Calculated properties

compound & space group & system & theory & remark & result \\
\hline
CCl3F3Ge & C2/m & on the lattice of CCl3F3Si & rVV10 & - & hole mass (harmonic mean over directions) 2.635 m_e \\
rhombohedral Bi6O8Se & R-3 & - & r2SCAN meta-GGA & doubtful & hole mass (harmonic mean over directions) 1.783 m_e \\
SrCu2O4 & I41/a & +3.6% shear strain between [110] and [001] & r2SCAN meta-GGA & doubtful: two programs disagree under PBEsol & hole mass (harmonic mean over directions) 5.301 m_e \\
CaLa2HfO6 & R-3 & - & LMBJ & - & hole mass (harmonic mean over directions) 2.063 m_e \\
Mg3Sn2ZnO6 & P4mm & - & r2SCAN meta-GGA & - & hole mass (harmonic mean over directions) 2.227 m_e \\
monoclinic Cd4HfGeO8 & C2/m & - & HLE16 & doubtful & hole mass (harmonic mean over directions) 2.444 m_e \\
Lu2ScAlO6 & C2/m & +3% uniaxial strain along [010] & rev-vdW-DF2 & - & hole mass (harmonic mean over directions) 1.348 m_e \\
orthorhombic Sr2CaNP & Imma & - & BLYP+D3 & - & hole mass (harmonic mean over directions) 0.349 m_e \\
rhombohedral C3I3N3 & R-3c & at 3 GPa & DFT-LDA & doubtful & hole mass (harmonic mean over directions) 1.022 m_e \\
monoclinic Mg2Y2MnS6 (magnesium yttrium manganese sulfide) & C2/m & - & GGA-PBEsol & doubtful & hole mass (harmonic mean over directions) 2.818 m_e \\
tetragonal CsNa2NbO4 (cesium sodium niobium oxide) & I-42m & - & GGA-PBEsol & doubtful & hole mass (harmonic mean over directions) 2.352 m_e \\
orthorhombic ordered YAl0.5In0.5N2 & Cmmm & - & HLE17 & doubtful & hole mass (harmonic mean over directions) 0.318 m_e \\
tetragonal SrInAlS4 (strontium indium aluminum sulfide) & P4/nbm & on the lattice of SrGaAlS4 & r2SCAN+D3(BJ)-ATM & - & hole mass (harmonic mean over directions) 1.280 m_e \\
monoclinic C4O2Te4 & P2_1/c & - & rVV10 & - & hole mass (harmonic mean over directions) 1.382 m_e \\
CaIrO3-type aluminium oxide & Cmcm & at 3 GPa & GLLB-SC & - & hole mass (harmonic mean over directions) 1.169 m_e \\
monoclinic InLuGe2O7 & C2/m & - & r2SCAN meta-GGA & - & hole mass (harmonic mean over directions) 2.871 m_e; median energy of the optical transitions 10.31 eV \\
orthorhombic RbAu2PSe4 & I222 & +0.75% biaxial strain in the (001) plane & rev-vdW-DF2 & - & hole mass (harmonic mean over directions) 0.744 m_e \\
monoclinic Pb2Zr3O8 (lead zirconium oxide) & C2/m & on the lattice of Ca2Zr3O8 & r2SCAN meta-GGA & doubtful & hole mass (harmonic mean over directions) 0.849 m_e \\
trigonal AlPSiS & P3m1 & - & HLE16 & - & hole mass (harmonic mean over directions) 0.907 m_e \\
rhombohedral Lu8O8H7F & R3m & at 20 GPa & GGA-PBEsol & - & hole mass (harmonic mean over directions) 1.201 m_e \\
In2Ga4SeS5 & Cm & +5.4% shear strain between [010] and [100] & rev-vdW-DF2 & - & hole mass (harmonic mean over directions) 0.285 m_e; energy relative to the unstrained cell 3.419 meV/atom; shear stress 0.839 GPa \\
hexagonal MgCdZnS3 (magnesium cadmium zinc sulfide) & P6_3mc & - & r2SCAN meta-GGA & - & hole mass (harmonic mean over directions) 0.682 m_e \\
tetragonal ordered K0.5Na0.5TlCl4 & I-4 & -3% uniaxial strain along [100] & PBEsol+D3(BJ) & doubtful & hole mass (harmonic mean over directions) 1.905 m_e \\
orthorhombic Ba3ZnO4 (barium zinc oxide) & Amm2 & - & r2SCAN meta-GGA & doubtful: two programs disagree under PBEsol & hole mass (harmonic mean over directions) 2.018 m_e \\
cubic ordered Sr0.75Ca0.25O & Pm-3m & - & GGA-PBEsol & - & hole mass (harmonic mean over directions) 0.852 m_e \\
cubic RbBaRhF6 (rubidium barium rhodium fluoride) & F-43m & - & GGA-PBEsol & doubtful & hole mass (harmonic mean over directions) 5.962 m_e \\
Cs3RbSe2 & P-4m2 & - & SCAN+rVV10 & - & hole mass (harmonic mean over directions) 2.045 m_e \\
monoclinic C2H6Hg & P2_1/c & at 1.5 GPa & r2SCAN+rVV10 & - & hole mass (harmonic mean over directions) 1.585 m_e \\
Mo3WS8 & Imm2 & - & GFN1-xTB (tight binding) & doubtful & hole mass (harmonic mean over directions) 1.391 m_e \\
Cu2HgTiSe2Te2 & C2 & - & r2SCAN meta-GGA & doubtful: the gap is so narrow that the bands may be inverted & hole mass (harmonic mean over directions) 0.508 m_e \\
orthorhombic carbon monoxide & Pnma & - & BEEF-vdW & doubtful & hole mass (harmonic mean over directions) 6.159 m_e \\
K2NiF4-type distrontium titanate & - & +3% uniaxial strain along [110] & GGA-PBEsol & doubtful & hole mass (harmonic mean over directions) 1.512 m_e \\